DFT results

Mn6B2Si in Immm, no. 71, (100) in-plane biaxial strain of -2.4% by PBEsol -> average volume per atom 9.1 Å3/atom
InGa3BP5 in R3m, no. 160, under biaxial strain of -2.25% in the (11-20) plane, other dimensions fixed by PBEsol (remark: doubtful: the gap is so narrow that the bands may be crossed or inverted) -> calculated minimum vertical band gap 0.090 eV
InNbO4 in C2/c by AM05 -> calculated energy band gap 2.38 eV
Al3NAs2 in P3m1, no. 156 by PBEsol -> formation energy from the elements -0.41 eV atom⁻¹
Tl2PdHg2Cl8 in C2/m by HSE06 -> calculated energy band gap 2.92 eV
CsBaTeF in P4/nmm by r2SCAN -> average volume per atom 34.5 Å3/atom
CaAgF4 in I4/mcm, no. 140 by OFR2 -> calculated energy band gap 0.00 eV
NpSO5, 2D sheet by HISS -> magnetic moment 0.14 μ_B/atom